Computed values

Within GW (G0W0 from HSE06), C2HgN2S2 (space group Cmce) is found to have a calculated smallest valence-to-conduction band gap at the same k-point of 3.722 eV.
Within PBE0, BeZnHg3Te5 (space group Pm) (-3% biaxial strain in the (001) plane, other dimensions held) is found to have a calculated smallest valence-to-conduction band gap at the same k-point of 1.510 eV.
rhombohedral HfGa2MgO6 (space group R3) (ε_[0001] = -1.5%, uniaxial) was studied in HSE06, where its calculated smallest valence-to-conduction band gap at the same k-point equals 5.585 eV, its total energy per atom referenced to zero strain equals 1.869 meV per atom and its uniaxial tensile stress (negative in compression) equals -3.626 GPa.
Within MN15, hexagonal LuCaNaH6 (space group P-6) ((11-20) plane strained biaxially by +1.6%, remaining dimensions unchanged) is found to have a calculated smallest valence-to-conduction band gap at the same k-point of 6.510 eV.
Within LDA, monoclinic HgCd2Mg3Te6 (space group Cm) (ε_[100] = -3%, uniaxial) is found to have a calculated smallest valence-to-conduction band gap at the same k-point of 0.948 eV.
cubic BiAgRb2Br6 (space group Fm-3m) (ε_[111] = +1%, uniaxial) was studied in HSE06@PBE, where its calculated smallest valence-to-conduction band gap at the same k-point equals 3.250 eV.
tetragonal MgBa2S2Br2 (space group I4/mmm) (+1.2% biaxial strain parallel to (001)) was studied in HSE06, where its calculated smallest valence-to-conduction band gap at the same k-point equals 3.886 eV, its total energy per atom referenced to zero strain equals 2.084 meV per atom and its average of the two in-plane principal stresses (tension taken as positive) equals 0.982 GPa.
Within HSE06, CsSe3 (space group P-1) (on the lattice of CsS3) is found to have a calculated smallest valence-to-conduction band gap at the same k-point of 1.268 eV.
Within HSE06, triclinic GaInLi2Se2Te2 (space group P1) is found to have a calculated smallest valence-to-conduction band gap at the same k-point of 1.169 eV.
trigonal Zn3Hg2MgTe6 (space group P3m1) was studied in evGW0@PBEsol, where its calculated smallest valence-to-conduction band gap at the same k-point equals 1.071 eV.
hexagonal AlB3N3P (space group P-6m2) was studied in r²SCAN+rVV10, where its calculated smallest valence-to-conduction band gap at the same k-point equals 0.489 eV.
Within r²SCANh, rhombohedral SnCdK2I6 (space group R3) ((0001) plane strained biaxially by +2%, remaining dimensions unchanged) is found to have a calculated smallest valence-to-conduction band gap at the same k-point of 2.488 eV.
Within DD-PBE0, Hf2N2Se (space group P63/mmc) is found to have a calculated smallest valence-to-conduction band gap at the same k-point of 2.516 eV.
Within r2SCAN, Mg3S2Te (space group P-3m1) (-1% uniaxial strain along [11-20]) is found to have a calculated smallest valence-to-conduction band gap at the same k-point of 1.575 eV.
MgZn5Se2Te4 (space group P3m1) (-1.2% biaxial strain in the (0001) plane) was studied in GLLB-SC, where its calculated smallest valence-to-conduction band gap at the same k-point equals 1.322 eV.
orthorhombic KRbC2O2 (space group Cmcm) (ε_[010] = -1.5%, uniaxial) was studied in DD-r²SCANH, where its calculated smallest valence-to-conduction band gap at the same k-point equals 5.208 eV.